a 5-atom Pd cluster on bare monoclinic HfO2(-111), lowest flat-lying form / r2SCAN+rVV10 / smallest Pd-Pd separation within the cluster 2.51 Å / d$_{min}$(O_surf) 2.09 Å / net atomic charge summed over the cluster, Bader method -0.05 e / m$_s$ of the cluster (Hirshfeld, net) 0.0 μB / adhesion energy relative to the free cluster frozen in its supported geometry (positive = bound) 6.11 eV
Pd_6 cluster on the clean Ta-terminated θ-TaN(0001) surface, energetically best mounded or standing shape / DFT (PBEsol) / smallest Pd-Pd separation within the cluster 2.57 Å / d$_{min}$(Ta_surf) 2.59 Å / net atomic charge summed over the cluster, Bader method -3.09 e / m$_s$ of the cluster (Hirshfeld, net) 0.0 μB / adhesion energy relative to the free cluster frozen in its supported geometry (positive = bound) 19.56 eV
a 6-atom Pd cluster on Ta(110), lowest heaped or upright form / r2SCAN+rVV10 / smallest Pd-Pd separation within the cluster 2.61 Å / d$_{min}$(Ta_surf) 2.52 Å / net atomic charge summed over the cluster, Bader method -3.46 e / m$_s$ of the cluster (Hirshfeld, net) 0.0 μB / adhesion energy relative to the free cluster frozen in its supported geometry (positive = bound) 20.51 eV
Pd 5-atom cluster supported on TiN(111) with a complete NH layer occupying the next layer of N sites, most stable flat-lying geometry / r2SCAN+rVV10 (remark: a lower flat form between the capping groups may have been missed; an idealized termination) / smallest Pd-Pd separation within the cluster 2.52 Å / d$_{min}$(H_surf) 1.91 Å / net atomic charge summed over the cluster, Bader method -0.49 e / m$_s$ of the cluster (Hirshfeld, net) 1.6 μB / adhesion energy relative to the free cluster frozen in its supported geometry (positive = bound) 2.71 eV